{"formula": "Al₃As₂Sb(112̄0) surface", "sg": "P3m1", "case": "film thickness 10.3 Å", "xc": "DFT-PBEsol", "γ_surf [J/m²]": 0.67}
{"formula": "fcc Au(110) surface", "case": "film thickness 10.1 Å", "xc": "SevenNet-l3i5 (machine-learned potential)", "γ_surf [J/m²]": 0.95, "measured": "Au (Fm-3m): mean surface energy = 1.4 J/m² (solid-vapor)"}
{"formula": "GaAlP2", "sg": "I-42d", "case": "(110) surface, 5.8 Å film", "xc": "DFT-PBE", "remark": "doubtful: it includes the strain energy of another functional's geometry", "γ_surf [J/m²]": 0.90}
{"formula": "Fe₂Ni(110) surface", "sg": "I4/mmm", "case": "film thickness 5.2 Å", "xc": "PET-OMat-S (machine-learned potential)", "γ_surf [J/m²]": 2.48}
{"formula": "ferroelectric LiTaO3", "sg": "R3c", "case": "(11-20) surface, 10.3 Å film", "xc": "PET-OMat-S (machine-learned potential)", "γ_surf [J/m²]": 1.13}
{"formula": "Ge₂PdPt(010) surface", "sg": "P2₁/m", "case": "film thickness 5.5 Å", "xc": "PET-OMat-S (machine-learned potential)", "γ_surf [J/m²]": 1.00}
{"formula": "ordered In₀.₂₅Ga₀.₂₅Al₀.₅N(010) surface", "sg": "Cm", "case": "film thickness 8.1 Å", "xc": "DFT-PBEsol", "γ_surf [J/m²]": 1.84}
{"formula": "NbCrAlC", "sg": "P-6m2", "case": "(11-20) surface, 4.5 Å film", "xc": "DFT-PBEsol", "γ_surf [J/m²]": 2.71}
{"formula": "zincblende CTa(110) surface", "case": "film thickness 10.2 Å", "xc": "PET-OMAD-S (machine-learned potential)", "γ_surf [J/m²]": 2.50, "measured": "CTa (phase not stated): mean surface energy = 1.29 J/m² (1373 K)"}
{"formula": "GaInO₃(101̄1) surface", "sg": "R3̄", "case": "film thickness 8.6 Å", "xc": "DFT-r2SCAN", "remark": "doubtful: it includes the strain energy of another functional's geometry", "γ_surf [J/m²]": 1.83}
{"formula": "CoOPtSe(112̄0) surface", "sg": "R3m", "case": "film thickness 4.6 Å", "xc": "PET-MAD-S 1.6 (machine-learned potential)", "γ_surf [J/m²]": 0.94}
{"formula": "PdAuAl4", "sg": "R-3m", "case": "(11-20) surface, 6.4 Å film", "xc": "DFT-PBE", "γ_surf [J/m²]": 1.20}